Relaxed structures from a DFT study of randomly placed Cu vacancies in Cu2Al3 (P-3m1); 6.0 per 100 lattice sites, or 15% of the Cu sites

They can include metastable forms, forms that only their symmetry keeps from distorting, and reference structures, such as a clean host or a free molecule. Many lattices were held, and may come from another functional. Learned potentials proposed many of the starting structures, and made any amorphous part.

A periodic cell (120 Al and 68 Cu atoms), relaxed in PBEsol with the lattice free:
188
Lattice="-6.1363 10.595 4.9259 12.1832 6.9958 0.034 -2.089 3.5283 -14.8243" pbc="T T T"
Cu -0.049 4.763 -14.07
Cu 6.037 8.182 -14.022
Al -2.078 5.921 -13.102
Al -0.095 9.335 -13.129
Al 8.083 9.366 -13.059
Al 6.03 12.872 -13.054
Al 1.984 5.906 -13.045
Al 4.129 9.432 -12.899
Al 2.018 8.269 -11.754
Al -2.101 8.243 -11.71
Al -0.073 11.723 -11.65
Al -0.021 4.717 -11.593
Al 6.125 8.133 -11.592
Al 8.061 11.713 -11.618
Al 3.939 11.803 -11.598
Al 5.996 15.235 -11.581
Cu -2.099 5.896 -10.666
Cu -0.019 9.389 -10.675
Cu -6.2 12.944 -10.689
Cu -2.129 12.885 -10.661
Cu 1.977 5.91 -10.577
Cu -4.135 9.395 -10.581
Cu 8.067 9.38 -10.603
Cu 1.918 12.897 -10.645
Cu 6.014 12.855 -10.611
Cu 3.961 16.437 -10.624
Cu -0.188 16.479 -10.628
Al 5.825 10.415 -10.078
Al 4.019 7.153 -10.012
Al 2.098 10.48 -9.957
Al -2.048 3.539 -9.896
Al -0.068 7.052 -9.854
Al -6.158 10.598 -9.867
Al -2.068 10.553 -9.869
Al -4.136 14.124 -9.884
Al -0.112 14.101 -9.872
Al 1.923 17.602 -9.864
Al 8.047 14.02 -9.832
Al 3.989 14.086 -9.835
Cu 0.044 4.704 -9.075
Cu -2.115 8.188 -9.121
Cu 1.977 8.181 -9.105
Cu 6.057 8.167 -9.077
Cu 7.99 11.628 -9.124
Cu -0.017 11.725 -9.091
Cu 3.999 11.744 -9.077
Cu -4.114 11.768 -9.139
Cu 1.955 15.25 -9.083
Cu 6.076 15.263 -9.061
Cu -2.128 15.383 -9.079
Cu 3.993 18.776 -9.096
Al 4.006 9.372 -8.217
Al -6.179 12.999 -8.161
Al -2.102 5.745 -8.135
Al 8.093 9.322 -8.104
Al -0.082 9.403 -8.143
Al 1.948 12.887 -8.077
Al 6.008 12.886 -8.104
Al -2.055 12.967 -8.139
Al -0.086 16.408 -8.109
Al 4 16.412 -8.106
Al 2.111 5.915 -7.952
Al -3.994 9.438 -7.918
Al -1.97 7.916 -6.673
Al 10.154 8.193 -6.654
Al 8.062 11.722 -6.667
Al -4.175 11.866 -6.729
Al 3.988 18.79 -6.659
Al -0.035 4.94 -6.599
Al 6.044 8.207 -6.632
Al 1.918 8.264 -6.591
Al 3.987 11.713 -6.636
Al 1.961 15.241 -6.643
Al 6.108 15.263 -6.643
Al -0.066 11.723 -6.507
Al -2.132 15.266 -6.527
Cu -0.011 2.443 -5.681
Cu -0.132 9.325 -5.693
Cu 3.971 9.362 -5.694
Cu 8.121 9.395 -5.666
Cu -2.136 12.875 -5.694
Cu 6.086 12.908 -5.661
Cu -6.123 12.976 -5.676
Cu -0.077 16.413 -5.658
Cu 4.042 16.444 -5.677
Cu 5.968 5.847 -5.628
Cu 1.939 12.901 -5.584
Al -2.348 10.399 -5.376
Al -2.062 3.73 -5.068
Al 2.065 3.682 -5.086
Al 3.722 6.935 -5.132
Al -4.006 7.121 -5.063
Al -6.003 10.543 -5.045
Al 8.038 7.05 -4.874
Al 5.998 10.509 -4.875
Al 3.998 14.058 -4.942
Al 1.984 17.595 -4.882
Al 1.832 10.5 -4.78
Al 0.234 7.094 -4.713
Al -0.207 14.035 -4.717
Al -3.879 14.253 -4.607
Cu 4.137 4.683 -4.188
Cu -2.013 8.238 -4.211
Cu 10.11 8.268 -4.17
Cu 8.032 11.729 -4.171
Cu -4.084 11.815 -4.212
Cu 6.046 15.206 -4.167
Cu 4.075 18.751 -4.168
Cu 0.001 4.706 -4.139
Cu 5.893 8.126 -4.132
Cu 3.921 11.673 -4.134
Cu 1.91 15.221 -4.15
Al -4.082 9.422 -3.352
Al 2.083 5.795 -3.268
Al -2.062 5.888 -3.336
Al 0.002 2.389 -3.19
Al 3.834 9.248 -3.187
Al 8.012 9.354 -3.164
Al -0.254 9.693 -3.235
Al -1.87 12.466 -3.248
Al 5.986 12.868 -3.167
Al -6.132 13.007 -3.183
Al -0.174 16.445 -3.194
Al 4.008 16.407 -3.181
Al 6.085 5.879 -3.008
Al 2.109 12.982 -2.979
Al -2.06 15.071 -1.965
Al 1.817 8.182 -1.949
Al -2.077 8.221 -1.773
Al -4.126 11.785 -1.772
Al 10.135 8.225 -1.73
Al 5.883 8.311 -1.669
Al 4.068 11.488 -1.695
Al 8.075 11.727 -1.729
Al 0.171 11.808 -1.707
Al 6.046 15.243 -1.742
Al 1.895 15.379 -1.717
Al -0.006 4.72 -1.638
Al 4.083 4.68 -1.646
Cu 0.03 2.366 -0.757
Cu -2.091 5.897 -0.811
Cu 2.076 5.931 -0.801
Cu -4.138 9.431 -0.847
Cu -0.014 9.375 -0.769
Cu -2.054 12.907 -0.781
Cu 8.105 9.375 -0.717
Cu 5.987 12.885 -0.725
Cu 3.985 16.422 -0.73
Al 3.774 13.952 -0.294
Al 7.92 6.927 -0.191
Al 2.109 10.526 -0.086
Al -0.006 0.014 -0.023
Al -6.159 10.628 -0.002
Al -2.073 10.557 -0.022
Al 0.064 14.035 -0.02
Al 8.048 14.07 0.013
Al -1.923 3.6 0.08
Al 2.044 3.645 0.096
Al 5.922 3.788 0.127
Al 4.215 6.806 0.081
Al -0.026 6.912 0.066
Al 6.015 10.505 0.052
Cu 2.034 8.135 0.679
Cu -2.053 8.19 0.744
Cu -4.098 11.813 0.722
Cu 5.961 15.22 0.741
Cu 6.082 8.177 0.804
Cu 10.101 8.17 0.755
Cu -0.013 11.689 0.758
Cu 4.042 11.744 0.79
Cu 8.118 11.692 0.785
Cu 1.988 15.295 0.791
Al 4.009 9.352 1.605
Al 1.997 12.903 1.643
Al -2.032 5.852 1.744
Al -4.117 9.419 1.687
Al -0.008 9.353 1.73
Al -2.061 12.941 1.732
Al 6.058 12.896 1.772
Al 3.987 16.458 1.761
Al -2.08 8.22 3.182
Al -0.054 11.735 3.206
Al 3.99 11.716 3.217
Al -4.096 11.778 3.164
Al 1.925 15.233 3.218
Al 6.016 15.251 3.198
Cu -2.074 12.949 4.199
Cu 3.961 16.453 4.194

A periodic cell (120 Al and 68 Cu atoms), relaxed in PBEsol with the lattice free:
188
Lattice="4.0174 -7.0336 9.855 -12.2165 -7.1087 0.0142 6.0747 -10.5849 -9.8998" pbc="T T T"
Cu -4.106 -16.462 -9.19
Cu 1.984 -12.922 -9.087
Al -6.155 -15.32 -8.187
Al 4.019 -11.754 -8.141
Al -0.029 -11.698 -8.145
Al -2.06 -15.263 -8.042
Al -4.062 -16.489 -6.732
Al -0.063 -16.517 -6.693
Al -2.056 -12.932 -6.714
Al 6.079 -12.91 -6.687
Al 4.026 -9.386 -6.667
Al 1.991 -12.979 -6.636
Cu -4.11 -18.81 -5.729
Cu 1.984 -15.396 -5.657
Cu -6.095 -15.313 -5.742
Cu -4.094 -11.831 -5.716
Cu 4.027 -11.761 -5.683
Cu 1.941 -8.232 -5.674
Cu -0.044 -11.833 -5.645
Al -0.166 -14.259 -5.125
Al -3.941 -14.233 -5.129
Al -2.058 -17.675 -4.988
Al 6.04 -10.565 -4.96
Al 3.976 -14.121 -4.924
Al -6.115 -10.619 -4.939
Al -2.069 -10.607 -4.927
Al 1.963 -10.626 -4.911
Al 4.045 -7.082 -4.943
Al -4.014 -21.105 -4.825
Al -0.181 -6.986 -4.819
Cu 0.038 -16.565 -4.196
Cu -4.118 -16.529 -4.217
Cu 4.058 -16.482 -4.175
Cu -6.077 -13.016 -4.209
Cu -2.04 -12.962 -4.173
Cu 6.02 -12.929 -4.185
Cu -4.099 -9.393 -4.169
Cu -0.037 -9.386 -4.19
Cu 1.995 -5.902 -4.174
Cu 1.862 -13.017 -4.115
Cu 3.989 -9.441 -4.149
Al -2.052 -15.365 -3.417
Al -0.024 -18.91 -3.269
Al -4.132 -18.847 -3.22
Al -6.151 -15.368 -3.216
Al 6.066 -15.269 -3.211
Al -8.139 -11.815 -3.205
Al -4.064 -11.802 -3.206
Al -6.133 -8.234 -3.212
Al -2.079 -8.223 -3.202
Al 1.998 -8.225 -3.179
Al -0.029 -4.709 -3.214
Al 2.003 -15.382 -3.086
Al 3.904 -11.793 -3.087
Al -0.103 -11.757 -3.029
Al -2.081 -20.005 -1.908
Al 2.022 -19.945 -1.874
Al -2.025 -5.908 -1.853
Al -3.949 -16.381 -1.767
Al 8.102 -16.428 -1.785
Al 4.045 -16.441 -1.672
Al -0.146 -16.349 -1.736
Al -2.048 -13.211 -1.721
Al 1.903 -13.06 -1.665
Al -6.093 -13.014 -1.743
Al 5.981 -12.859 -1.745
Al -8.16 -9.454 -1.73
Al -4.082 -9.469 -1.732
Al 4.05 -9.459 -1.725
Al -0.005 -9.427 -1.737
Al 2.037 -5.893 -1.729
Cu -2.053 -22.338 -0.856
Cu -4.111 -18.78 -0.795
Cu 3.999 -18.809 -0.82
Cu -0.002 -18.738 -0.826
Cu -6.106 -15.379 -0.774
Cu 6.039 -15.216 -0.767
Cu -8.13 -11.824 -0.765
Cu -4.042 -11.834 -0.766
Cu -10.186 -8.261 -0.779
Cu -6.116 -8.276 -0.782
Cu -4.055 -4.749 -0.766
Cu -0.003 -4.708 -0.77
Cu -2.044 -8.28 -0.732
Cu 2.016 -8.299 -0.709
Al -1.883 -10.714 -0.209
Al 1.967 -10.744 -0.167
Al -2.083 -17.549 -0.072
Al 2.093 -17.414 -0.068
Al -0.077 -14.134 -0.068
Al 5.914 -10.664 -0.053
Al -2.136 -24.694 -0.041
Al -4.117 -21.182 -0.044
Al -0.054 -21.114 -0.047
Al 5.924 -17.566 0.049
Al -8.169 -14.167 0.021
Al -4.053 -14.211 -0.004
Al 3.883 -14.214 -0.047
Al -10.179 -10.608 0.011
Al -6.095 -10.627 0.019
Al -8.144 -7.087 0.021
Al -4.085 -7.097 0.017
Al -0.017 -7.056 0.018
Al -2.051 -3.51 -0.003
Cu -2.117 -19.963 0.677
Cu 1.982 -19.898 0.681
Cu -4.204 -16.558 0.725
Cu -0.043 -16.479 0.737
Cu 8.008 -16.442 0.744
Cu -2.099 -12.957 0.742
Cu 5.983 -13.011 0.73
Cu -2.056 -5.88 0.746
Cu -6.133 -12.992 0.797
Cu 1.946 -12.985 0.791
Cu -4.02 -9.457 0.772
Cu -8.138 -9.435 0.826
Cu 0.009 -9.4 0.765
Cu 3.936 -9.412 0.753
Cu -6.117 -5.887 0.781
Cu 2.004 -5.84 0.77
Cu -0.015 -2.32 0.769
Al -2.109 -15.314 1.615
Al 1.965 -15.305 1.637
Al -0.068 -11.762 1.622
Al 3.967 -11.787 1.585
Al -4.193 -18.88 1.71
Al -0.079 -18.8 1.684
Al -6.206 -15.342 1.738
Al 5.941 -15.32 1.729
Al -4.121 -11.798 1.746
Al -10.176 -8.262 1.735
Al -6.1 -8.277 1.732
Al -0.054 -4.664 1.745
Al -8.15 -11.782 1.756
Al -2.06 -8.273 1.849
Al -4.081 -4.717 1.768
Al 1.986 -8.172 1.879
Al -2.098 -20.005 3.131
Al 3.953 -16.468 3.105
Al -4.121 -16.493 3.168
Al -0.09 -16.474 3.177
Al -2.084 -12.945 3.17
Al 6.015 -12.93 3.164
Al -0.015 -9.387 3.207
Al 3.966 -9.445 3.175
Al -2.037 -5.95 3.224
Al 1.99 -5.827 3.19
Al -6.142 -12.975 3.328
Al 1.927 -12.924 3.28
Al -8.149 -9.445 3.335
Al -4.095 -9.443 3.267
Cu -4.126 -18.87 4.144
Cu -2.112 -15.269 4.143
Cu 1.941 -15.308 4.117
Cu 3.997 -11.759 4.1
Cu -0.118 -11.699 4.144
Cu -6.186 -15.352 4.163
Cu -8.18 -11.81 4.179
Cu -4.109 -11.762 4.186
Cu -6.097 -8.262 4.173
Cu -0.006 -4.68 4.202
Al 0.003 -7.151 4.786
Al 3.925 -7.101 4.775
Al 6.047 -10.592 4.894
Al -2.19 -10.381 4.911
Al -3.938 -7.29 4.936
Al -4.241 -14.061 5.032
Al 0.019 -14.027 4.979
Al 1.979 -10.645 4.966
Al -6.159 -10.611 5.052
Cu -4.153 -16.465 5.681
Cu -2.122 -12.879 5.662
Cu -0.045 -9.448 5.687
Cu 4.006 -9.394 5.671
Cu 2.001 -5.828 5.67
Al 1.971 -8.199 6.528
Al -6.212 -15.252 6.638
Al -8.082 -11.837 6.616
Al -4.156 -11.655 6.641
Al -2.024 -8.229 6.585
Al -0.043 -11.78 6.651
Al -6.082 -12.964 8.009
Al -2.104 -12.926 8.117
Al -0.029 -9.402 8.132
Al 3.995 -9.368 8.11
Cu -4.127 -11.747 9.118
Cu 1.955 -8.173 9.066
Al -2.077 -10.574 9.856

A periodic cell (120 Al and 68 Cu atoms), relaxed in PBEsol with the lattice free:
188
Lattice="4.0534 -7.0395 9.8249 10.1883 -3.545 -9.8655 10.1691 10.5986 4.926" pbc="T T T"
Al 8.15 -2.388 -6.676
Al 12.233 -2.373 -6.686
Al 14.498 1.198 -6.668
Cu 12.219 -4.72 -5.69
Cu 10.206 -1.17 -5.701
Cu 14.235 -1.169 -5.669
Al 12.214 0.222 -5.207
Al 10.177 -3.523 -4.924
Al 8.136 -0.036 -4.914
Al 16.32 0.053 -4.921
Al 20.332 7.023 -4.932
Cu 16.223 4.706 -4.253
Cu 8.072 -2.403 -4.186
Cu 12.236 -2.304 -4.225
Cu 14.259 1.136 -4.212
Cu 10.146 1.174 -4.206
Al 12.223 2.335 -3.374
Al 16.292 2.357 -3.339
Al 8.142 -4.73 -3.202
Al 12.243 -4.675 -3.187
Al 6.096 -1.181 -3.164
Al 10.174 -1.183 -3.223
Al 14.248 -1.194 -3.173
Al 18.278 5.855 -3.221
Al 10.219 -5.871 -1.755
Al 8.134 -2.363 -1.756
Al 12.201 -2.319 -1.754
Al 14.222 1.172 -1.794
Al 16.231 4.688 -1.782
Al 20.33 4.665 -1.76
Al 10.263 1.144 -1.711
Al 18.292 1.116 -1.748
Al 6.055 1.151 -1.708
Al 12.174 4.684 -1.676
Al 14.28 -5.85 -1.615
Al 16.27 -2.362 -1.61
Cu 14.246 -8.259 -0.791
Cu 8.149 -4.712 -0.77
Cu 2.03 -1.19 -0.769
Cu 10.131 -1.16 -0.782
Cu 20.348 2.235 -0.755
Cu 12.232 2.36 -0.84
Cu 16.222 2.356 -0.813
Cu 18.297 5.875 -0.779
Cu 16.369 -4.672 -0.737
Cu 12.25 -4.644 -0.75
Cu 14.194 -1.184 -0.734
Cu 6.159 -1.132 -0.674
Al 16.33 -0.1 -0.129
Al 8.261 0.286 -0.096
Al 10.111 3.361 -0.068
Al 6.245 3.463 -0.146
Al 18.315 3.498 -0.058
Al 14.135 3.738 -0.072
Al 16.151 6.977 -0.112
Al 6.117 -3.501 -0.005
Al 10.183 -3.493 -0.006
Al 18.357 -3.282 0.02
Al 4.062 0.008 0.033
Al 12.317 6.82 -0.023
Al 16.197 -6.966 0.059
Al 12.369 -6.943 0.118
Al 20.189 -0.304 0.098
Al 12.114 0.065 0.091
Al 14.394 -3.603 0.205
Cu 10.204 -5.866 0.746
Cu 8.15 -2.221 0.728
Cu 14.254 1.23 0.675
Cu 18.311 1.15 0.734
Cu 8.184 4.731 0.662
Cu 16.282 4.679 0.725
Cu 20.351 4.711 0.738
Cu 4.062 -2.343 0.775
Cu 12.293 -2.345 0.779
Cu 2.022 1.216 0.759
Cu 6.11 1.163 0.784
Cu 14.21 8.257 0.76
Al 18.068 -1.191 1.634
Al 8.163 2.377 1.612
Al 12.157 2.444 1.637
Al 14.247 5.885 1.617
Al 10.151 -8.209 1.727
Al 14.236 -8.21 1.701
Al 8.174 -4.655 1.73
Al 12.216 -4.655 1.745
Al 1.993 -1.186 1.731
Al 14.372 -1.156 1.7
Al 10.218 -1.13 1.71
Al 16.271 2.337 1.694
Al 4.078 2.415 1.743
Al 20.339 2.359 1.729
Al 10.236 5.793 1.691
Al 16.363 -4.781 1.854
Al 6.109 -1.15 1.913
Al 14.226 -5.85 3.019
Al 20.254 -2.251 2.96
Al 10.169 1.206 3.034
Al 16.219 -2.495 3.142
Al 22.386 1.149 3.14
Al 14.204 1.181 3.118
Al 12.244 4.714 3.064
Al 10.185 -5.86 3.193
Al 4.073 -2.328 3.208
Al 8.163 -2.327 3.169
Al 6.086 1.217 3.216
Al 18.328 1.16 3.171
Al 8.069 4.68 3.154
Al 16.275 4.708 3.161
Al 10.165 8.192 3.16
Al 14.251 8.251 3.194
Al 12.2 -2.335 3.299
Cu 4.113 -4.684 4.15
Cu 14.249 -1.189 4.131
Cu 18.29 -1.223 4.135
Cu 22.348 -1.222 4.11
Cu 8.135 2.343 4.148
Cu 12.205 2.316 4.108
Cu 16.281 2.355 4.13
Cu 10.134 5.861 4.143
Cu 14.247 5.901 4.1
Cu 10.152 -8.258 4.153
Cu 12.234 -4.722 4.202
Cu 8.179 -4.639 4.184
Cu 10.126 -1.116 4.156
Cu 20.42 2.39 4.167
Al 18.279 -3.632 4.742
Al 7.944 6.962 4.724
Al 6.112 -3.33 4.807
Al 7.976 -0.052 4.807
Al 16.276 -0.002 4.846
Al 8.121 -7.02 4.903
Al 4.177 -0.04 4.863
Al 20.322 0.015 4.895
Al 10.178 3.501 4.887
Al 14.246 3.547 4.891
Al 18.331 3.533 4.885
Al 12.189 7.057 4.909
Al 12.196 -0.134 5.029
Al 10.373 -3.412 5.117
Al 14.099 -3.442 5.147
Cu 6.083 -5.783 5.649
Cu 16.273 -2.344 5.648
Cu 10.12 1.149 5.624
Cu 14.221 1.199 5.628
Cu 22.359 1.228 5.637
Cu 12.209 4.708 5.623
Cu 10.168 -5.833 5.684
Cu 4.045 -2.346 5.741
Cu 8.189 -2.35 5.665
Cu 18.291 1.192 5.679
Cu 8.17 4.686 5.686
Cu 16.306 4.743 5.675
Cu 10.092 8.196 5.658
Cu 6.101 1.217 5.752
Al 6.105 -1.155 6.589
Al 14.268 -1.113 6.635
Al 12.168 2.346 6.613
Al 16.269 2.378 6.644
Al 14.242 5.899 6.635
Al 4.023 -4.677 6.652
Al 8.116 -4.666 6.664
Al 18.256 -1.182 6.735
Al 10.151 -1.123 6.67
Al 10.15 5.87 6.656
Al 8.12 2.318 6.772
Al 12.207 -4.776 6.864
Al 12.201 -2.333 7.869
Al 6.086 -5.865 8.088
Al 8.125 -2.316 8.105
Al 18.29 1.125 8.1
Al 14.216 1.202 8.078
Al 12.213 4.725 8.069
Al 16.304 4.722 8.102
Al 10.13 1.197 8.183
Cu 12.173 2.415 9.044
Cu 8.104 -4.655 9.102
Cu 10.143 -1.164 9.115
Cu 14.18 -1.183 9.064
Cu 16.271 2.287 9.083
Al 12.122 0.088 9.83
Al 14.238 3.545 9.832
Al 12.193 7.044 9.86
Cu 8.203 -2.256 10.57
Cu 14.289 1.134 10.552
Cu 12.114 4.653 10.563
Al 12.197 2.329 11.532
Al 10.249 -1.022 11.618
Al 16.251 2.405 11.56
